DFT results

[MACE-MPA-0 (machine-learned potential)] LuHgPb in P6₃/mmc, No. 194: ΔHf = -0.2 eV per atom
[DFT (LDA)] SrPbPI in Pmm2, No. 25: ΔHf = -0.7 eV per atom
[MACE-MPA-0 (machine-learned potential)] ZrGaAl₂ in P4/mmm, No. 123: ΔHf = -0.5 eV per atom
[DFT-PBEsol] KTlGe2H6 in Pm: ΔHf = 0.0 eV per atom
[BEEF-vdW] Y2Ni2In in Immm: ΔHf = -0.5 eV per atom
[DFT-PBEsol] CaYSe₂ in R3̄m, No. 166: ΔHf = -1.9 eV per atom
[PET-OMAD-S (machine-learned potential)] HfV₂C₂ in C2/m, No. 12, C2/m order: ΔHf = -0.6 eV per atom
[MACE-MPA-0 (machine-learned potential)] ReNiZn₄Cd₂ in P4/mmm, No. 123: ΔHf = 0.2 eV per atom